Computed values

r2SCAN on HSE06 geometries run on monoclinic hafnium oxide, Ba–S defect pair (Ba_Hf–S_O), charge state -1, total spin 1/2, O site with CN = 3 (avg. O–Hf 2.08 Å), point group ≈ C1 (remark: this charge is never the stable one) finished: total net spin on barium atoms = 0.03 electrons, total net spin on hafnium atoms = 0.00 electrons, total net spin on oxygen atoms = 0.42 electrons, total net spin on sulfur atoms = 0.55 electrons